{"formula": "pyrochlore lutetium dititanate", "case": "-1% uniaxial strain along [001]", "xc": "HSE", "calculated direct band gap [eV]": 4.279}
{"formula": "Sn3GaC3N", "sg": "Pm, no. 6", "xc": "WC", "calculated direct band gap [eV]": 0.514}